α-quartz SiO2(10-10) with 7.6 vicinal silanols per nm², etch step (*O)2SiF2 + H2O(g) → (*O)SiF2(OH) + *OH (H2O breaking the Si-O back bond; once the site has reacted with 1 HF), 1.31 nm² cell by HSE06-D3(BJ)//r2SCAN+rVV10 with a ωB97M-V cluster correction (remark: not checked against measurements) → energy change on adsorption of the intact reactant (negative if bound) -0.67 eV, product energy minus the sum of the isolated reactant energies -0.39 eV